Calculated properties

compound	symmetry	functional	remark	result
LiMnSb	F4̄3m	r2SCAN+rVV10	-	highest hole effective mass in any crystal direction 1.27 m0; energy separation between the highest and second-highest valence bands at the VBM k-point 0.11 eV; smallest vertical gap to the next band up among states near the conduction band edge 0.40 eV; smallest separation ΔE_min to the next band for near-edge hole states 0.03 eV
Cu2ZnSnS4	I-4	r²SCAN	-	highest hole effective mass in any crystal direction 0.90 m0; energy separation between the highest and second-highest valence bands at the VBM k-point 0.07 eV; smallest vertical gap to the next band up among states near the conduction band edge 1.58 eV; smallest separation ΔE_min to the next band for near-edge hole states 0.00 eV; energy separation between the CBM and the opposite-spin conduction band edge 0.00 eV; energy separation between the VBM and the opposite-spin valence band edge 0.00 eV
LuAsO₄ (lutetium arsenate)	I4₁/a	r²SCAN	-	highest hole effective mass in any crystal direction 10.24 m0; energy separation between the highest and second-highest valence bands at the VBM k-point 0.00 eV; smallest vertical gap to the next band up among states near the conduction band edge 1.97 eV; smallest separation ΔE_min to the next band for near-edge hole states 0.00 eV
Mo₂CCl₂	P3̄m1	r2SCAN+D4	or more	highest hole effective mass in any crystal direction 50 m0
KSH (potassium hydrosulfide)	R3m	r2SCAN+rVV10	-	highest hole effective mass in any crystal direction 1.85 m0; energy separation between the highest and second-highest valence bands at the VBM k-point 0.00 eV; minimum vertical separation between the two lowest conduction bands near the CBM 2.30 eV; smallest separation ΔE_min to the next band for near-edge hole states 0.00 eV; energy separation between the CBM and the opposite-spin conduction band edge 0.00 eV; energy separation between the VBM and the opposite-spin valence band edge 0.00 eV
Sr2GaNbO6	C2/m	r2SCAN+rVV10	-	highest hole effective mass in any crystal direction 5.13 m0; energy separation between the highest and second-highest valence bands at the VBM k-point 0.07 eV; smallest vertical gap to the next band up among states near the conduction band edge 0.00 eV; smallest separation ΔE_min to the next band for near-edge hole states 0.00 eV; energy separation between the CBM and the opposite-spin conduction band edge 0.00 eV; energy separation between the VBM and the opposite-spin valence band edge 0.00 eV
NaGe₂H₂(OH)	P3̄m1	r2SCAN+rVV10	or more	highest hole effective mass in any crystal direction 50 m0
ordered MnSe₀.₅S₀.₅	Pmmn	r²SCAN	-	highest hole effective mass in any crystal direction 0.66 m0; energy separation between the highest and second-highest valence bands at the VBM k-point 0.06 eV; smallest vertical gap to the next band up among states near the conduction band edge 0.00 eV; smallest separation ΔE_min to the next band for near-edge hole states 0.01 eV
LiTaN₂	R3̄m	r2SCAN+rVV10	-	highest hole effective mass in any crystal direction 0.88 m0; energy separation between the highest and second-highest valence bands at the VBM k-point 1.37 eV; smallest vertical gap to the next band up among states near the conduction band edge 3.18 eV; smallest separation ΔE_min to the next band for near-edge hole states 0.00 eV; limited density-of-states mass mde for electrons 1.43 m0
PbBi₄Te₇	P3̄m1	r²SCAN	-	highest hole effective mass in any crystal direction 0.88 m0; energy separation between the highest and second-highest valence bands at the VBM k-point 0.25 eV; smallest vertical gap to the next band up among states near the conduction band edge 0.14 eV; smallest separation ΔE_min to the next band for near-edge hole states 0.08 eV; Nv*K* (electrons, r2SCAN) 0.90
ThNI (thorium nitride iodide)	P4/nmm	r2SCAN+rVV10	-	highest hole effective mass in any crystal direction 5.90 m0; energy separation between the highest and second-highest valence bands at the VBM k-point 0.00 eV; smallest vertical gap to the next band up among states near the conduction band edge 0.55 eV; smallest separation ΔE_min to the next band for near-edge hole states 0.00 eV; limited density-of-states mass mde for electrons 0.73 m0
Li₃AgS₂	Ibam	r2SCAN+rVV10	-	highest hole effective mass in any crystal direction 0.99 m0; energy separation between the highest and second-highest valence bands at the VBM k-point 0.53 eV; smallest vertical gap to the next band up among states near the conduction band edge 0.43 eV; smallest separation ΔE_min to the next band for near-edge hole states 0.46 eV